Simulation summary

compound & space group & functional & density of states within about 0.2 eV of the Fermi level [states/eV per atom] \\
\hline
rhombohedral Nb-Mo compound Nb₃Mo₄ & R3m, #160 & TM & 0.551 \\